Rb6Si10O23 [Amm2] | r2SCAN | electron effective mass along c: 0.47 m_0 | conduction-band effective mass along b: 0.47 m_0 | electron effective mass m_e* along the a direction: 0.49 m_0
hexagonal Sr2CoCuP2 [P-6m2, no. 187] | r2SCAN | bulk elastic modulus: 68 GPa
tetragonal CrNi15Ge4 [P4/mmm, no. 123] | r2SCAN | net magnetization: 0.08 μ_B/atom
Nb6RhC4 [Cmcm] | r2SCAN | unscreened Drude plasma frequency ħω_p: 3.14 eV | unscreened plasma energy (minimum over polarisation directions): 2.11 eV | first (lowest) plasmon energy: 22.21 eV | localized surface plasmon resonance quality factor −ε_1/ε_2 at 633 nm: 0.06 | solar absorptance of an opaque sample: 40 % | luminous transmittance of a 10 nm thick film: 22 %
tetragonal MnRhSnO6 [P42nm, no. 102] | HSE06 | calculated direct gap E_g^dir: 1.62 eV
Cs3ErSc2Te6 [C2/m] | r2SCAN+rVV10 | ΔH_f: -1.53 eV atom⁻¹
rhombohedral Ba2ZnTeO6 [R-3m, no. 166] | r2SCAN shifted to the HSE06 gap | long-wavelength refractive index: 1.94 | high-frequency dielectric constant: 3.75 | refractive index n (λ = 589 nm): 1.97 | double refraction at long wavelengths: 0.005 | birefringence Δn at 589 nm: 0.005 | Abbe value: 39
monoclinic Y2AuSi [P21/m, no. 11] | r2SCAN | ΔH_f: -0.89 eV atom⁻¹